First-principles data

α-cristobalite SiO2(101) with 4.9 single silanols per nm², band of the Si-O stretch of OH bonded to Si (one mode per cell) at the reacting site after the step O-SiMe3* + GaMe3 → O-GaMe2* + SiMe4 (earlier: SiMe3(NMe2) binds at O-H and loses NMe2 as HNMe2), 1.6 nm² cell
functional: PBEsol
remark: such values missed their lab check in r2SCAN+rVV10; the product may have lower forms
harmonic frequency: 901 cm^-1